First-principles data

Task: estimate the SCAN+rVV10 result for a neutral selenium-site vacancy (V_Se) in BeSeTe3Zn3 (space group Cm, monoclinic) (32-atom cell, from the pure elements) (remark: doubtful: it includes the strain energy of another functional's geometry).
Answer: energy of formation 3.8 eV

Task: estimate the DFT-PBEsol result for Bi2Br2MgMnS4 (space group C2/m, monoclinic) (remark: not the ground state).
Answer: lowest q = 0 optical phonon frequency ν_opt (minus sign if imaginary) 41.58 cm-1

Q: What does optB86b-vdW give for the (010) face of Mg2O4Zr (space group C2/m, monoclinic) (5.0 Å film) (remark: doubtful: it includes the strain energy of another functional's geometry)?
A: The specific surface energy is 1.8 J m-2.

Task: estimate the HSEsol result for As2CdCoMgO8 (space group P1, triclinic).
Answer: magnetic moment per atom 0.2 Bohr magnetons per atom

Q: What does DFT-HSE06 give for a freestanding sheet of Pt2SSe2Te (space group P21, monoclinic) (4 layers)?
A: The calculated band gap Eg is 1.0 eV.

Q: What does DFT-r2SCAN give for a neutral tellurium-site vacancy (V_Te) in a sheet of GeTe (32-atom cell, Te-rich)?
A: The energy of formation is 2.3 eV.

Task: estimate the DFT-PBEsol result for nitrogen replacing sulfur (N_S) in AuLaS2 (space group Pnnm, orthorhombic) (1 in 16).
Answer: ΔE_sub 2.8 eV

Task: estimate the DFT-r2SCAN result for O9RuSr3Zr2 (space group P4/mmm, tetragonal).
Answer: lattice constant a 4.085 angstrom and unit-cell edge length c 12.23 angstrom